Simulation summary

Compound & Symmetry & Case & Theory & Remark & Result \\
\hline
RhSi growth on the Si-terminated (011) surface of MnP-type RhSi (lattice parameters b < a < c) by thermal ALD with RhF$_6$ first and Si$_3$H$_8$ second & - & doses: 10 Pa for 2 s then 100 Pa for 10 s, with 5 s purges & a mean-field microkinetic model on r²SCAN+rVV10//rev-vdW-DF2 (worse than guessing on published processes) & this model missed its lab check; some by-products' volatility is assumed; saturation is unsure, as dense layers rebuild the surface; self-limited growth; the amount may depend on the film's assumed reach; the outcome rests on a by-product's vapour pressure, which is very unsure & net Rh growth per cycle (200 °C) 11 atoms/nm²; net Si growth per cycle (200 °C) 14 atoms/nm² \\
P42/nmc tetragonal Hf$_{0.5}$Zr$_{0.5}$O$_2$, Tb on 12.5% of cation sites, compensating O vacancies on 3.12% of O sites & - & stress-free, Hf$_{14}$Zr$_{14}$Tb$_4$O$_{62}$ SQS supercell, one configuration & r²SCAN+rVV10 & the tetragonal cell is distorted, and is tetragonal only on average; nearer to cubic than to tetragonal & mean Born effective charge of Tb 4.04 e; mean Born effective charge of Hf 5.24 e; mean Born effective charge of Zr 5.35 e; mean Born effective charge of O -2.65 e \\
α-AlF3(01-12) at its fivefold site & - & reaction AlH* + F* + H2(g) → AlH2* + HF(g) at a top Al atom (originally bonded to 5 F), 1.92 nm² cell & HSE06-D3(BJ)//r²SCAN+rVV10 & not checked against measurements; a state may be metastable & reaction energy of the ligand's uptake 2.06 eV \\
the gas-phase dissociative ionization e⁻ + PtBr(CO)2 → Pt(CO)2 + Br⁺ + 2 e⁻ & - & - & r²SCAN-D4//ωB97X-D3(BJ) & not checked against measurements & thermochemical threshold energy at 0 K 13.68 eV \\
N on O's site with added H near the interface of amorphous HfO2 on amorphous InGaZn4O7 & - & 6.7 Å into the amorphous InGaZn4O7 from interface 1 & HISS & one site in one model; a metastable level in HSE06; the passivant doesn't stay bonded at the defect; the same calculation in HSE06 missed its lab check & transition level above valence band of amorphous InGaZn4O7 (+1/0) 1.41 eV \\
h-BN & P63/mmc & interstitial P, with the pure elements as reservoirs & DFT-HSE06 & a lower state may be missing; not checked against measurements & formation energy with Fermi level in mid gap 5.86 eV; most stable charge with Fermi level in mid gap 0.00 e; formation energy with Fermi level at valence band top (charge +3) 2.86 eV; formation energy with Fermi level at valence band top (charge +2) 3.28 eV; formation energy with Fermi level at valence band top (charge +1) 4.01 eV; formation energy with Fermi level at valence band top (charge 0) 5.86 eV \\
cubic La-Ru-Al compound La$_5$Ru$_3$Al$_2$ & I2$_1$3 & after r2SCAN structural relaxation & DFT-PBEsol & - & ballistic conductance per area (across the (001) plane) 0.226 ×10¹⁵ S/m²; ballistic conductance per area (across the (110) plane) 0.226 ×10¹⁵ S/m²; ballistic conductance per area (across the (111) plane) 0.228 ×10¹⁵ S/m² \\
monoclinic HfO2(010) between TiN(001) electrodes with 3.7 more O per nm² & - & Hf atom (bonded to 1 N at 1.99 Å and 5 O at 2.04 to 2.36 Å; bonded to the added N; 3.0 Å into the monoclinic HfO2(010) from the electrode's outer plane) at interstitial N (1.7 Å into the monoclinic HfO2(010) from the electrode's outer plane) in a stack & PBEsol ΔSCF on r²SCAN geometries & atoms' shifts narrowly missed their lab check; one small model of the interface; includes a wider rearrangement of the stack; the oxide's binding energies are probably too high & difference of the Hf 4f binding energy from that of gaseous HfF4 (the solid's counted from the Fermi level, and the gas's from the vacuum level) -9.23 eV \\
Ir(CH$_2$CHCH$_2$)$_3$ on Ir(211) & - & - & rev-vdW-DF2 & this method missed its lab check on binding energies & harmonic free energy of adsorption at 10 Pa (200 °C) -4.09 eV; harmonic free energy of adsorption at 10 Pa (300 °C) -3.78 eV; harmonic free energy of adsorption at 10 Pa (400 °C) -3.47 eV \\
gas-phase reaction Pb(OMe)2 → Pb(OMe) + OMe & - & - & r²SCAN-D4//PBE0-D3(BJ) & not checked against measurements & bond dissociation enthalpy at 298 K 256.8 kJ/mol \\
wurtzite Al0.75Sc0.25N with La on 8.33% of the cation sites & - & (0001) film at +1% biaxial strain, one quasi-random Al32Sc12La4N48 cell & r²SCAN+rVV10 & - & density 3.772 g/cm³; effective polar phonon frequency (perpendicular to c) 543 cm-1; effective polar phonon frequency (along c) 434 cm-1 \\
splitting of surface-bound AlH$_2$(acac) into AlH$_2$* and acac* at Mo(110) & - & acac: acetylacetonate & r²SCAN+rVV10//rev-vdW-DF2 & the same calculation in rev-vdW-DF2 missed its lab check; DFT didn't follow the whole path & activation barrier from the adsorbed reactant 0.38 eV; energy of the transition state relative to the gas-phase reactant -3.55 eV \\